According to r2SCAN meta-GGA, NaCuMg2F8 in Cmmm has a net magnetic moment μ of 0.00 μ_B/atom.

At the r2SCAN meta-GGA level, Hf3Ti2Zn in Cmmm, orthorhombic shows a net magnetic moment μ of 0.00 μ_B/atom.

At the r2SCAN meta-GGA level, Na2AlUS5 in Cmc2_1, orthorhombic shows a net magnetic moment μ of 0.00 μ_B/atom.

At the r2SCAN meta-GGA level, MnAu8Zn6 in R-3, rhombohedral shows a net magnetic moment μ of 0.00 μ_B/atom.

According to r²SCAN+rVV10, C18H34MnN4O14 in P-1, triclinic has a net magnetic moment μ of 0.07 μ_B/atom.

According to r2SCAN meta-GGA, GdHfF7 in P2_1, monoclinic has a net magnetic moment μ of 0.00 μ_B/atom.

At the r²SCAN+rVV10 level, CaEuAsCl in R3m, rhombohedral shows a net magnetic moment μ of 1.75 μ_B/atom.

According to r²SCAN+U, CuTa2(P2O7)3 in P2_1/c, monoclinic has a net magnetic moment μ of 0.03 μ_B/atom.

According to r2SCAN meta-GGA, Pb2ScUS6 in P21/c has a net magnetic moment μ of 0.00 μ_B/atom.

At the r2SCAN meta-GGA level, Ti6NbZn5 in Cmmm, orthorhombic shows a net magnetic moment μ of 0.00 μ_B/atom.

According to r²SCAN+U, MnIrO4 in P2_1/c, monoclinic has a net magnetic moment μ of 0.00 μ_B/atom.

According to r²SCAN+rVV10, Cs2Pu3Se6 in C2/m, monoclinic has a net magnetic moment μ of 0.00 μ_B/atom.